First-principles data

Calculations on a neutral Co antisite on the Ni site (site 2 of 2) in Ni3CoSi8 (space group Pmmm, No. 47) (24-atom cell) with PBEsol yield a density of states within about 0.4 eV of the Fermi level of 0.177 states/eV per atom.